Calculated properties

Calculations on oxygen atoms inserted at random interstitial positions in AlNi3 in Pm-3m, #221 (defect-to-lattice-site ratio 12.0:100, initial spin moments aligned parallel, no thermal displacements, directional average) with LDA + Kubo-Greenwood on PBEsol geometries (remark: not checked against measurements; any ferromagnetism of this host is weak, and may not be real) yield a spin-up residual resistivity (spin parallel to the initial moments) of 290 μΩ-cm and a residual resistivity ρ_↓ of the spin channel antiparallel to the initial magnetic moments of 270 μΩ-cm.